Computed values

Formula & Symmetry & System & Functional & Result \\
\hline
Nb3TeI4Cl3 & P3m1 & - & r2SCAN+rVV10 & strain ε of the layer when freed from the bulk 0.2 %; stacking period per layer in the parent crystal 6.69 Å; shortest interatomic distance between layers 3.66 Å \\
rhombohedral Sc$_3$GaO$_6$ & No. 148 & Ga vacancy, site 3b at 0 0 0.5 & r2SCAN with HSE06 band edges & emission linewidth at room temperature for electron capture by the -2 charge state 0.64 eV \\
CaBi6V4O20 & P-1 & - & r²SCAN & E$_{hull}$ 0.0 meV per atom; atomisation energy per atom 5.05 eV/atom; ρ$_{calc}$ 6.64 g/cm³; formation energy with SOC -2.010 eV/atom \\
Sr2Sc2(B2O5)(BO3)2 & P-1 & B vacancy, site 2i at 0.15 0.84 0.9, in the growth that favours it most & r2SCAN with HSE06 band edges & defect formation energy ΔH$_D$,q (q = -3, E$_F$ = E$_V$) 11.41 eV \\